Computed values

| compound | space group | system | theory | result |
|---|---|---|---|---|
| GaAl₃N₃As | Cm, #8 | under an applied pressure of 4 GPa | r2SCAN | longest N–X distance (X = first-shell neighbor) 2.104 Å; (V − V_0)/V_0 -2.722 % |
| MnCo₂Pd | P4mm, #99 | - | PET-OMat-S (machine-learned potential) | elastic modulus C44 93.55 GPa; Poisson's ratio (Voigt–Reuss–Hill average) 0.336; longitudinal wave velocity of the polycrystalline aggregate 5.082 km s⁻¹; v_t (polycrystal) 2.526 km s⁻¹; Debye temperature from elastic wave velocities 360.7 K |